Calculated properties

Compound  System  Functional  Remark  ΔE_TS vs. neutral site + H₂(g) [eV]
an O vacancy near the interface of amorphous HfO2 on monolayer WS2  3.2 Å into the amorphous HfO2 from interface 1, total charge 0, reaction: among the atoms of the O vacancy + H2, a step that breaks Hf-H and forms Hf-H  HISS  one path at one site in one model; a more direct path may be much lower; a doubtful saddle; no saddle lies above both ends; not checked against measurements  -0.26